Formula, Symmetry, System, Method, Remark, Result
TiSi2, Cmcm, "I migration by the interstitial mechanism, at rest I takes a site of Si and pushes that atom out, at the highest saddle for diffusion within the (010) plane, I next to 2 Ti and 8 Si, host Si displaced off the lattice sites", DFT (r2SCAN), -, partial charge on iodine from Bader analysis -0.57 e; I Bader volume 22.8 Å³
amorphous indium gallium zinc oxide with an atomic ratio of In:Ga:Zn = 3:1:1, -, "O atom (bonded to 1 In, 1 Ga and 2 Zn; 2.99 Å from the defect) at an O vacancy with one H 3.6 Å away (charge -1; as H on metal; the missing O was bonded to 2 In and 1 Zn; the metals nearest to the vacant site are In at 1.6 Å, In at 2.1 Å, In at 2.2 Å, Zn at 2.6 Å and Zn at 3.1 Å)", DFT (r2SCAN), "such values missed their lab check; a learned potential made the glass; it may ionize in a larger cell; metals trap two of the electrons, and in HSE06 such forms are almost never as stable as charge +1", electric quadrupole coupling constant C_Q of the O-17 nucleus 1.62 MHz; EFG tensor asymmetry 0.38